DFT results

When Cs3Ag2BaBr9 [P-3m1] is calculated with r2SCAN+rVV10, the optical absorption per unit volume of a small spherical particle in water between 400 and 700 nm is 5.8 μm²/μm³ and the optical absorption per unit volume of a small spherical particle in water between 700 and 1350 nm is 20 μm²/μm³.
When MgAu2Sn [Cmcm] is calculated with DFT-r2SCAN, the optical absorption per unit volume of a small spherical particle in water between 400 and 700 nm is 9.5 μm²/μm³ and the optical absorption per unit volume of a small spherical particle in water between 700 and 1350 nm is 1.7 μm²/μm³.
When BaMgZn2Si2 [P-3m1] is calculated with DFT-r2SCAN, the optical absorption per unit volume of a small spherical particle in water between 400 and 700 nm is 8.3 μm²/μm³ and the optical absorption per unit volume of a small spherical particle in water between 700 and 1350 nm is 3.9 μm²/μm³.
When Fe4Pt5Zn [P4/mmm] is calculated with DFT-r2SCAN, the optical absorption per unit volume of a small spherical particle in water between 400 and 700 nm is 13 μm²/μm³ and the optical absorption per unit volume of a small spherical particle in water between 700 and 1350 nm is 5.6 μm²/μm³.